crystal, space group, case, functional, remark, result
Li2TaNbO6, R3, -, LDA, -, ω_max(Γ) of the simulation cell 905.3 cm-1; ΔH_mix relative to LiNbO3 (R3c) and LiTaO3 (R3c) 1.351 meV atom⁻¹
In6P5As, C222, "Zn atom occupying an In lattice site (next to 1 As and 3 P), 1 out of 12", PBEsol, doubtful: it includes the strain energy of another functional's geometry, substitutional energy 0.6 eV
ordered Sc0.5Al0.5N, Pmm2, -, PBEsol, -, ω_max(Γ) of the simulation cell 755.9 cm-1
ordered WSe1.5S0.5, Cm, "2D slab, 2 ML", MACE-MPA-0+D3(BJ) (machine-learned potential), -, cleavage energy 0.5 J/m2
TaNbC(11-20) surface, P3m1, thickness t = 7.8 Å, PBE, doubtful: it includes the strain energy of another functional's geometry, E_surf 3.2 J/m2
wurtzite cadmium selenide(11-20) surface, P63mc, thickness t = 8.6 Å, MACE-MPA-0 (machine-learned potential), -, E_surf 0.2 J/m2
CoPdGe2, P21, -, PBEsol, -, computed band gap 0.0 eV
Ce2Cu3Zn, Cm, -, r2SCAN+D3(BJ), -, computed band gap 0.0 eV
LiMg2(10-10) surface, R32, thickness t = 9.5 Å, LDA, doubtful: it includes the strain energy of another functional's geometry, E_surf 0.8 J/m2
iron(II) fluoride(001) surface, P42/mnm, thickness t = 5.6 Å, PBEsol, not the ground state, electron affinity (EA) 4.3 eV
AlIn3Sb3N, R3m, -, r2SCAN, -, ΔH_mix relative to In4Sb3N (P-43m) and Al4Sb3N (P-43m) -15.39 meV atom⁻¹
Hf3Ge2, P4/mbm, "neutral vacant Hf site (6-fold site), 30-atom simulation cell, Ge-rich chemical potentials", r2SCAN, doubtful: it includes the strain energy of another functional's geometry, defect formation enthalpy ΔHf 2.0 eV
TiW4Ru5, P4/mmm, -, r2SCAN, -, DOS near EF (about ±0.4 eV) 0.812 states/eV per atom
AlGa5Se6, -, 2D slab, PET-OMat-S+D3(BJ) (machine-learned potential), -, formation enthalpy -0.5 eV/atom
ordered Cs0.5Rb0.5H, R-3m, "neutral vacant Cs site, 28-atom cell, chemical potentials of the pure elements", SCAN, doubtful: it includes the strain energy of another functional's geometry, defect formation enthalpy ΔHf 3.0 eV
LiSbO2, P4mm, "2D slab, 1L", LDA, doubtful, E_vac − E_VBM 5.0 eV